Computed values

Calculations on ZnAl2O4 spinel in Fd-3m with r²SCAN yield a density of 4.62 g/cm³, an energy above competing phases of -66 meV/atom and a cohesive energy of 5.75 eV/atom. In the lab, it shows a density of 4.59 g/cm³ (spinel, X-ray density).

Calculations on the (2 0 -1) monoclinic Cu3TeS2 surface in C2/m with r²SCAN yield a work function of 5.2 eV.

With r2SCAN+rVV10, we obtain for alpha-aluminum orthoarsenate a density of 3.45 g/cm³, an energy above competing phases of 35 meV/atom and a cohesive energy of 5.24 eV/atom. In the lab, it shows a density of 3.36 g/cm³ (trigonal, 293 K, X-ray density).

Calculations on cubic TiMo in Pm-3m with Meep, on r2SCAN yield a contrast of the mask's dense lines of 91.4 % and a mask's difference in best focus between two pitches of 15.2 nm.

With r²SCAN, we obtain for Ni4Sb3Te5 in R3 a volume of 21 Å³/atom.

Calculations on monoclinic LaCuTeS in P21/c with HSE yield a calculated least direct gap of 1.04 eV and a calculated band gap with spin-orbit coupling of 0.84 eV.

With r²SCAN, we obtain for tetragonal bismuth cuprate in P4/ncc a density of 8.58 g/cm³, an energy above competing phases of -25 meV/atom and a cohesive energy of 3.99 eV/atom. In the lab, it shows a density of 8.5 g/cm³ (kusachiite).

Calculations on LiCa3Ni in Pnma with r²SCAN yield a net magnetic moment of 0.0 μB/atom.